{"formula": "Mg(HSeO3)2", "sg": "P21/c", "xc": "DFT-r2SCAN", "ω_max [1/cm]": 3043, "highest zone-centre LO frequency [1/cm]": 3043, "mean phonon frequency [1/cm]": 603, "Debye temperature from the first moment of the phonon density of states [K]": 1157, "largest gap in the phonon spectrum [1/cm]": 1568, "zero-point energy (ZPE) [meV atom⁻¹]": 112.1}